{"formula": "As2Ba2Mn3O2", "sg": "I-4m2, #119", "case": "uniaxial strain ∥ [110]: -1%", "xc": "GGA-PBEsol", "average Poisson strain [%]": 0.272}
{"formula": "P6Ta5", "sg": "P63/mcm, #193", "case": "uniaxial strain ∥ [11-20]: +2%", "xc": "GGA-PBE", "average Poisson strain [%]": -0.494}
{"formula": "Nd2Li3Ag", "sg": "R-3m", "case": "+1% uniaxial strain along [0001]", "xc": "GGA-PBEsol", "average Poisson strain [%]": -0.324}
{"formula": "Ge2SbScSe5", "sg": "P3m1, #156", "case": "uniaxial strain ∥ [1-100]: +1.5%", "xc": "rev-vdW-DF2", "average Poisson strain [%]": -0.379}
{"formula": "Pb4S5Sb2Te2", "sg": "R-3m, #166", "case": "uniaxial strain ∥ [1-100]: -1.6%", "xc": "r2SCAN+rVV10", "average Poisson strain [%]": 0.523}
{"formula": "HfZr2Nb2N5", "sg": "R3m", "case": "+0.5% uniaxial strain along [0001]", "xc": "r²SCAN", "average Poisson strain [%]": -0.162}
{"formula": "GaInP2", "sg": "P3m1, #156", "case": "uniaxial strain ∥ [0001]: -0.8%", "xc": "DFT-LDA", "average Poisson strain [%]": 0.173}
{"formula": "HfMg2O6Si", "sg": "R3, #146", "case": "uniaxial strain ∥ [0001]: -1.2%", "xc": "GGA-PBE", "average Poisson strain [%]": 0.176}
{"formula": "L10 GaTi", "case": "uniaxial strain ∥ [001]: -2.4%", "xc": "GGA-PBE", "average Poisson strain [%]": 0.857}
{"formula": "alpha-NaS", "sg": "P-62m", "case": "-2% uniaxial strain along [1-100]", "xc": "GGA-PBE", "average Poisson strain [%]": 0.494}
{"formula": "NbSbTe4", "sg": "P-6m2, #187", "case": "uniaxial strain ∥ [1-100]: +2.4%", "xc": "PBE+D3(BJ)", "average Poisson strain [%]": -0.835}
{"formula": "MoN2Nb", "sg": "P-3m1, #164", "case": "uniaxial strain ∥ [0001]: -1%", "xc": "GGA-PBEsol", "average Poisson strain [%]": 0.255}
{"formula": "AlO3Sc", "sg": "R3c, #161", "case": "uniaxial strain ∥ [0001]: -1.2%", "xc": "GGA-PBEsol", "average Poisson strain [%]": 0.215}
{"formula": "BaNiO3-type BaS3Ti", "case": "uniaxial strain ∥ [1-100]: -0.5%", "xc": "GGA-PBE", "average Poisson strain [%]": 0.123}
{"formula": "BP2Sc", "sg": "P-3m1, #164", "case": "uniaxial strain ∥ [0001]: +0.75%", "xc": "PBE+D3(BJ)", "average Poisson strain [%]": -0.147}
{"formula": "O8Ti3V", "sg": "P-4m2, #115", "case": "uniaxial strain ∥ [001]: +3%", "xc": "GGA-PBE", "average Poisson strain [%]": -0.873}
{"formula": "HfN3Zr2", "sg": "P-3m1, #164", "case": "uniaxial strain ∥ [11-20]: +1.2%", "xc": "r²SCAN", "average Poisson strain [%]": -0.331}
{"formula": "C5Si3Ti2", "sg": "R3m, #160", "case": "uniaxial strain ∥ [1-100]: +0.8%", "xc": "r²SCAN", "average Poisson strain [%]": -0.169}
{"formula": "rhombohedral BaTiO3", "sg": "R3m", "case": "+1% uniaxial strain along [0001]", "xc": "GGA-PBE", "average Poisson strain [%]": -0.079}
{"formula": "C8PbSi7", "sg": "P3m1, #156", "case": "uniaxial strain ∥ [0001]: -1%", "xc": "GGA-PBE", "average Poisson strain [%]": 0.117}
{"formula": "trigonal LiNbO3", "case": "uniaxial strain ∥ [0001]: +1.2%", "xc": "GGA-PBE", "average Poisson strain [%]": -0.288}
{"formula": "CGeSi2", "sg": "R3m, #160", "case": "uniaxial strain ∥ [11-20]: -0.75%", "xc": "GGA-PBE", "average Poisson strain [%]": 0.070}
{"formula": "GeSi6Sn", "sg": "P-42m, #111", "case": "uniaxial strain ∥ [110]: +1.5%", "xc": "GGA-PBE", "average Poisson strain [%]": -0.311}
{"formula": "stannite Cu2S4SnZn", "case": "uniaxial strain ∥ [001]: +1%", "xc": "GGA-PBE", "average Poisson strain [%]": -0.372}
{"formula": "FePt3", "sg": "P4/mmm", "case": "-1.6% uniaxial strain along [001]", "xc": "GGA-PBEsol", "average Poisson strain [%]": 0.633}
{"formula": "matlockite-type BaClF", "sg": "P4/nmm, #129", "case": "uniaxial strain ∥ [110]: -0.5%", "xc": "GGA-PBE", "average Poisson strain [%]": 0.158}
{"formula": "Ge2Si3Sn", "sg": "P3m1, #156", "case": "uniaxial strain ∥ [1-100]: +2.25%", "xc": "GGA-PBEsol", "average Poisson strain [%]": -0.490}
{"formula": "In3PAs2", "sg": "P3m1", "case": "-2% uniaxial strain along [0001]", "xc": "GGA-PBE", "average Poisson strain [%]": 0.492}
{"formula": "FeTe2Zr6", "sg": "P-62m, #189", "case": "uniaxial strain ∥ [1-100]: +1.5%", "xc": "GGA-PBEsol", "remark": "doubtful", "average Poisson strain [%]": -0.446}
{"formula": "CrFeO3", "sg": "R-3", "case": "+2.4% uniaxial strain along [0001]", "xc": "GGA-PBE", "average Poisson strain [%]": -0.645}
{"formula": "Ag4CuAl5", "sg": "P-6m2", "case": "-0.75% uniaxial strain along [0001]", "xc": "GGA-PBEsol", "average Poisson strain [%]": 0.214}
{"formula": "CSi7", "sg": "R3", "case": "-0.5% uniaxial strain along [11-20]", "xc": "GGA-PBEsol", "average Poisson strain [%]": 0.119}